Computed values

crystal, system, method, remark, result
near-interface Ga dangling bond with three N back-bonds at SiO2 on both polar faces of Al0.25Ga0.75N, "0.6 Å into the Al0.25Ga0.75N from interface 1, the metal face, (0001), of Al0.25Ga0.75N against SiO2, total charge 0, reaction: Ga• + H2O → Ga-OH + H", HISS, "one path at one site in one model; the released atom ends up bonded, not free; not checked against measurements", ETS − EIS 2.00 eV
N dangling bond (backed by three Si) near the interface of Si3N4 on Si(111), "5.2 Å into the amorphous Si3N4 from interface 1, total charge 0, reaction: N-H + H′2 → N-H′ + HH′", HSE, "one path at one site in one model; more than one step, with one saddle converged; not checked against measurements", "ETS − EIS 1.58 eV; Ea,rev 1.58 eV"
a Si dangling bond (backed by two Si and one Ge) near the interface of SiO2 on Si0.5Ge0.5(001) strained to Si, "0.8 Å into the Si0.5Ge0.5 from interface 2, total charge 0, reaction: Si-H + HF → Si-F + H2", RPBE, one path at one site in one model; the reactants have a lower arrangement; not checked against measurements, ETS − EIS 1.27 eV; reaction energy ΔEr (EFS − EIS) -0.28 eV
V_O near the a-SiO2/β-Ga2O3(-201) interface, "1.0 Å into the β-Ga2O3 from interface 1, total charge +2, reaction: H in the O vacancy + H on a nearby anion → the vacancy + H2", r²SCAN, one path at one site in one model; not checked against measurements, "ETS − EIS 2.32 eV; Ea,rev 0.06 eV; reaction energy ΔEr (EFS − EIS) 2.26 eV"
C3≡Si• dangling bond near the Al2O3/4H-SiC(0001) interface, "0.9 Å into the 4H-SiC from interface 1, the Si face, (0001), of 4H-SiC against Al2O3, total charge 0, reaction: Si-H → bare Si + H on a nearby anion", HISS, one path at one site in one model; the same calculation in HSE06 missed its lab check, "ETS − EIS 2.62 eV; Ea,rev 0.19 eV; reaction energy ΔEr (EFS − EIS) 2.42 eV"
vacant O site near the boundary between non-crystalline La2O3 and non-crystalline SiO2, "1.2 Å into the amorphous SiO2 from interface 1, total charge +1, reaction: Si-H-Si → Si-Si + H on a nearby anion", HSE, one path at one site in one model; not checked against measurements, ETS − EIS 2.02 eV
near-interface Ga dangling bond with three N back-bonds at SiO2 on both polar faces of GaN, "0.7 Å into the GaN from interface 1, the Ga face, (0001), of GaN against SiO2, total charge 0, reaction: among the atoms of Ga• + H2S, a step that breaks Ga-O, Ga-O and S-H and forms Ga-H and Ga-S", LC-ωPBE, "one path at one site in one model; a more direct path may be much lower; the top is that of the reactants' approach, before the bond breaks; more than one step, with one saddle converged; not checked against measurements", "ETS − EIS 0.61 eV; Ea,rev 1.96 eV"
SiO2/Si(001) interface, "Si dangling bond (backed by three Si, a centre of the Pb family) near the interface, 0.9 Å into the Si from interface 1, total charge 0, reaction: Si-F + H2O → Si-OH + HF", r²SCAN, one path at one site in one model; the reactants have a lower arrangement; not checked against measurements, ETS − EIS 0.89 eV
a Si dangling bond (backed by three C) near the interface of SiO2 on 4H-SiC(11-20), "0.8 Å into the 4H-SiC from interface 1, total charge +1, reaction: Si-H + H on an anion → bare Si + H2", HSE, one path at one site in one model; the H2 is bound to the site; this method missed its lab check, "ETS − EIS 0.94 eV; Ea,rev 0.10 eV; reaction energy ΔEr (EFS − EIS) 0.84 eV"
vacant O site near the boundary between non-crystalline HfO2 and non-crystalline SiO2, "0.3 Å into the amorphous SiO2 from interface 2, total charge +1, reaction: H in the O vacancy → the vacancy + H on a nearby anion", r²SCAN, one path at one site in one model; not checked against measurements, ETS − EIS 2.35 eV
"Si dangling bond with one Ge, one O and one Si neighbour near the interface of HfO2/SiO2 on (001)-oriented Si0.5Ge0.5 strained to Si", "0.7 Å into the Si0.5Ge0.5 from interface 1, the upper (001) face of Si0.5Ge0.5 against SiO2, total charge 0, reaction: Si-H → bare Si + H in a nearby bond", HSE, one path at one site in one model; this method missed its lab check, "ETS − EIS 3.16 eV; Ea,rev 0.85 eV; reaction energy ΔEr (EFS − EIS) 2.30 eV"
intact Si-Si bond near the interface of SiO2 atop strain-relaxed Si0.25Ge0.75(001), "0.7 Å into the Si0.25Ge0.75 from interface 2, total charge 0, reaction: Si-Si + HF → Si-F + H-Si", r²SCAN, one path at one site in one model; an end point may not be fully relaxed; not checked against measurements, "ETS − EIS 1.64 eV; Ea,rev 1.76 eV; reaction energy ΔEr (EFS − EIS) -0.12 eV"
"As dangling bond with one As, one Ga and one In back-bond near the Al2O3/As-terminated In0.5Ga0.5As(001) interface", "1.4 Å into the In0.5Ga0.5As from interface 2, the lower As-terminated (001) face of In0.5Ga0.5As against Al2O3, total charge 0, reaction: among the atoms of As• + H2S, a step that forms As-S", r²SCAN, "one path at one site in one model; a more direct path may be much lower; the start was held apart, and is no minimum; a doubtful saddle; no saddle lies above both ends; not checked against measurements", ETS − EIS 0.00 eV
vacant O site near the boundary between non-crystalline Al2O3 and non-crystalline SiO2, "6.1 Å into the amorphous SiO2 from interface 1, total charge +1, reaction: among the atoms of Si-H-Si, a step that breaks Si-H and forms O-H", r²SCAN, "one path at one site in one model; a more direct path may be much lower; may include a change elsewhere in the stack; more than one step, with one saddle converged; not checked against measurements", "ETS − EIS 3.19 eV; Ea,rev 1.00 eV"
vacant O site near the boundary between non-crystalline Hf0.5Zr0.5O2 and non-crystalline SiO2, "0.3 Å into the amorphous Hf0.5Zr0.5O2 from interface 1, total charge 0, reaction: the O vacancy + H2 → 2 H on its cations", HISS, one path at one site in one model; the H2 is bound to the site; the reactants have a lower arrangement; not checked against measurements, ETS − EIS 0.18 eV; reaction energy ΔEr (EFS − EIS) -1.30 eV
a Ga dangling bond (backed by three N) near the interface of HfO2 on GaN(0001), "0.7 Å into the GaN from interface 1, the Ga face, (0001), of GaN against HfO2, total charge 0, reaction: Ga-H + H′2 → Ga-H′ + HH′", r2SCAN+rVV10, one path at one site in one model; not checked against measurements, "ETS − EIS 1.52 eV; Ea,rev 1.52 eV; reaction energy ΔEr (EFS − EIS) 0.00 eV"